DFT results

[the study of adsorption in BEEF-vdW (on RPBE's structures)] intermetallic NiAg₄Au₁₁(111) surface in No. 139, slab: large: spread of the adsorption energy of COOH over BEEF-vdW's ensemble = 0.20 eV